Simulation summary

Crystal, Space group, Theory, Remark, Result
tetragonal ReAlSi, "P4/nmm, No. 129", hybrid DFT (HSE06), -, calculated VBM–CBM gap 1.02 eV
orthorhombic LaYGe2, "Amm2, No. 38", DFT (r2SCAN), -, interband ε2 at 0.5 eV 25; interband ε2 at 0.75 eV 24; interband ε2 at 1 eV 22; interband ε2 at 1.25 eV 17; interband ε2 at 1.5 eV 14; interband ε2 at 2 eV 15
hexagonal CaSe, "P6_3/mmc, No. 194", r2SCAN+rVV10, -, electric field gradient Vzz at Ca -0.57 ×10²¹ V/m²; electric field gradient asymmetry η at the calcium nucleus 0.00; Ca quadrupolar coupling magnitude 0.562 MHz; position of the highest-frequency peak in the calcium NQR spectrum 0.120 MHz; electric field gradient Vzz at Se 2.55 ×10²¹ V/m²; electric field gradient asymmetry η at the selenium nucleus 0.00
tetragonal HfZrO4, "P-4m2, No. 115", DFT (r2SCAN), -, electric field gradient Vzz at Hf 16.2 ×10²¹ V/m²; electric field gradient asymmetry η at the hafnium nucleus 0.00; Hf quadrupolar coupling magnitude 1316 MHz; position of the highest-frequency peak in the hafnium NQR spectrum 282 MHz; electric field gradient Vzz at Zr 5.67 ×10²¹ V/m²; electric field gradient asymmetry η at the zirconium nucleus 0.00
tetragonal SrNb2Ir2, "I4/mmm, No. 139", DFT (r2SCAN), -, absorption cross section per unit volume of a small sphere in water from 400 to 700 nm 13 μm²/μm³; absorption cross section per unit volume of a small sphere in water from 700 to 1350 nm 7.2 μm²/μm³
monoclinic C8H13NO6, "P2_1, No. 4", r2SCAN + spin-orbit coupling, -, magnitude of the valence-band spin splitting 0.00 meV; conduction-band spin splitting 0.00 meV
tetragonal MnPdP, "P4/nmm, No. 129", DFT (r2SCAN), "metallic, and in good metals electrons carry most of the heat", Pugh ratio (K/G) 3.21; speed of longitudinal sound waves 5.24 km/s; vt 2.46 km/s; vm 2.77 km/s; TD 347 K; minimum lattice thermal conductivity 1.0 W/(m K)
tetragonal MnCuAu, "I4mm, No. 107", DFT (r2SCAN), -, interband ε2 at 0.5 eV 37; interband ε2 at 0.75 eV 16; interband ε2 at 1 eV 7.5; interband ε2 at 1.25 eV 8.9; interband ε2 at 1.5 eV 9.3; interband ε2 at 2 eV 11
triclinic LaAg(SO4)2, "P-1, No. 2", DFT (r2SCAN), -, elastic tensor component C45 2.1 GPa; elastic tensor component C46 4.7 GPa; elastic tensor component C56 -2.9 GPa
trigonal Cs2SnAs2S6, "P-3m1, No. 164", r2SCAN+rVV10, -, basal-plane hole effective mass 0.61 m0; hole effective mass along c 19 m0
tetragonal TaCo2Ru, "P4/mmm, No. 123", DFT (r2SCAN), -, absorption cross section per unit volume of a small sphere in water from 400 to 700 nm 8.8 μm²/μm³; absorption cross section per unit volume of a small sphere in water from 700 to 1350 nm 4.0 μm²/μm³
triclinic C9H13F6N2O2PRu, "P1, No. 1", r2SCAN+rVV10, -, mean atoms-in-molecules (AIM) charge on F -0.83 e
triclinic C16H6AuCuF10N2, "P1, No. 1", r2SCAN+rVV10, -, modulus of elasticity in shear 6.0 GPa; Young's modulus (Y) 16.0 GPa; Poisson's ratio (μ) 0.32; density 2.78 g/cc; bulk modulus 13.6 GPa; universal anisotropy index (5G_V/GR + KV/KR − 6) 5.5
Ba6Pd2I3Br, C2/m, r2SCAN+rVV10, -, Ba 5p orbital occupancy per atom 6.0; band center ε_5p − EF of occupied Ba states -14.69 eV; Pd 4d orbital occupancy per atom 9.7; band center ε_4d − EF of occupied Pd states -3.04 eV; I 5p orbital occupancy per atom 5.7; band center ε_5p − EF of occupied I states -5.17 eV
rhombohedral CsLaTeS, "R3m, No. 160", r2SCAN+rVV10, -, energy above the convex hull 27 meV atom⁻¹; cohesive energy (E_coh) 4.60 eV per atom; density 4.82 g/cc; formation energy with SOC -1.949 eV per atom
orthorhombic SiCl2, "Pnma, No. 62", hybrid DFT (HSE06), -, calculated VBM–CBM gap 2.77 eV
monoclinic Rb3LaPu2S6, "C2/m, No. 12", r2SCAN+rVV10, -, shortest Pu–S distance 2.82 Å; shortest La–S distance 2.90 Å; shortest Rb–S distance 3.31 Å
orthorhombic La2Rh2Cu, "Immm, No. 71", DFT (r2SCAN), -, La-5d N(EF) per eV per La atom 0.64; La-4f N(EF) per eV per La atom 0.069; Rh-4d N(EF) per eV per Rh atom 0.30; Cu-3d N(EF) per eV per Cu atom 0.13
orthorhombic La2Al3Si4, "Cmce, No. 64", DFT (r2SCAN), -, mean atoms-in-molecules (AIM) charge on La 1.39 e; mean atoms-in-molecules (AIM) charge on Al 1.49 e; mean atoms-in-molecules (AIM) charge on Si -1.81 e
orthorhombic Ca2GaF7, "Pnma, No. 62", DFT (r2SCAN), -, b-axis electron effective mass 0.59 m0; effective electron mass in the c direction 0.59 m0; electron effective mass along a 0.62 m0
orthorhombic H2SeO4, "P2_12_12_1, No. 19", r2SCAN+rVV10, -, shortest H–O distance 1.01 Å; shortest Se–O distance 1.61 Å
tetragonal Rb2PtI2Br4, "I4/mmm, No. 139", r2SCAN+rVV10, -, energy above the convex hull 9 meV atom⁻¹; cohesive energy (E_coh) 2.93 eV per atom; density 5.15 g/cc; formation energy with SOC -1.079 eV per atom
Na2USe4, Cmmm, r2SCAN+rVV10, -, electric field gradient Vzz at Na 0.34 ×10²¹ V/m²; electric field gradient asymmetry η at the sodium nucleus 0.38; Na quadrupolar coupling magnitude 0.862 MHz; position of the highest-frequency peak in the sodium NQR spectrum 0.442 MHz
acetamide (C2H5NO), "R3c, No. 161", r2SCAN+rVV10, -, DOS effective mass md* of the conduction band 2.3 m0; electron effective density of states (Nc) at 300 K 8.7e+19 cm^-3; spacing of the two lowest CBs 0.21 eV; effective mass of a hole (m*h) 7.4 m0; mdh* 8.2 m0; effective density of states at the valence band edge at 300 K 5.9e+20 cm^-3
orthorhombic CaSeO4, "Cmce, No. 64", hybrid DFT (HSE06), -, calculated VBM–CBM gap 5.88 eV
orthorhombic Zr3TiBi2, "Immm, No. 71", DFT (r2SCAN), -, Zr-4d N(EF) per eV per Zr atom 0.59; Ti-3d N(EF) per eV per Ti atom 0.36; Bi-6s N(EF) per eV per Bi atom 0.006; Bi-6p N(EF) per eV per Bi atom 0.066
tetragonal BaMn2Sb2, "I4/mmm, No. 139", DFT (r2SCAN), -, Weiss temperature -1800 K; largest spin-wave velocity 34 km/s
cubic Ba2NiPaO6, "Fm-3m, No. 225", r2SCAN+U, -, interband ε2 at 0.5 eV 11; interband ε2 at 0.75 eV 3.6; interband ε2 at 1 eV 1.2; interband ε2 at 1.25 eV 1.2; interband ε2 at 1.5 eV 0.92; interband ε2 at 2 eV 0.24
tetragonal LaScPd2, "P4/mmm, No. 123", DFT (r2SCAN), -, plasma energy 5.27 eV; rms Fermi velocity ⟨v_F²⟩^(1/2) 4.93 ×10⁵ m/s; interconnect figure of merit ρλ 9.16 ×10⁻¹⁶ Ω m²; lowest Drude plasma frequency 4.68 eV; largest intraband plasma frequency 5.55 eV; ρλ product along the best axis 8.39 ×10⁻¹⁶ Ω m²
monoclinic MgZnSi2O6, "C2/c, No. 15", DFT (r2SCAN), -, modulus of elasticity in shear 65.9 GPa; Young's modulus (Y) 162 GPa; Poisson's ratio (μ) 0.23; density 3.69 g/cc; bulk modulus 89.5 GPa; universal anisotropy index (5G_V/GR + KV/KR − 6) 0.83
BaCuS2, P4/nmm, DFT (r2SCAN), -, real dielectric function ε1(633 nm) 1.9; imaginary part of the relative permittivity at 633 nm 1.7
monoclinic LaMgCrSnO6, "Pc, No. 7", r2SCAN+U, -, mean La Bader volume 16.9 Å³; mean Mg Bader volume 5.3 Å³; mean Cr Bader volume 7.7 Å³; mean Sn Bader volume 9.6 Å³; mean O Bader volume 12.8 Å³